1. SnSiTe3 in P-31m: r2SCAN density of states within about 0.2 eV of the Fermi level 0.379 states/eV per atom